Simulation summary

| formula | system | theory | remark | result |
|---|---|---|---|---|
| subsurface F_i in Cu(111) | fluorine overlayer of 5.9 atoms/nm² (3 per cell), most loosely bound atom at its most stable interstitial site 2.15–4.3 Å deep, others left adsorbed | r2SCAN+rVV10 on rescaled rev-vdW-DF2 geometries | the same calculation in rev-vdW-DF2 missed its lab check on pure metals; a host atom moved far off its site; metastable, as a structure with a displaced host atom lies lower | energy relative to F on the surface 3.06 eV |
| tetragonal lead(II) titanate | Si-for-Pb substitution | DFT-HSE06 | a lower state may be missing; the host's gap is unsure | transition level below conduction band (+1/0) 0.26 eV |